First-principles data

r²SCAN+rVV10 predicts that Ba2AgCuP2 in P-6m2 has a theoretical E_g of 0.00 eV.